A nearest-neighbor C_O–Y_Zr pair in monoclinic ZrO2 (space group P21/c, no. 14) (charge +3, at a 3-fold site of O, C1 symmetry) was studied in HSE06 at r2SCAN's lattice, where its interatomic distance d_C–O from the defect C, averaged over 2 adjacent O atoms equals 1.303 angstrom.